According to r2SCAN meta-GGA, cubic copper iodide CuI in F4̄3m, #216 (in shear on (111) along [1-10], other stresses relaxed) (remark: not checked against measurements; another distortion may set in much earlier) has a critical engineering shear strain at the stress peak of 42 %.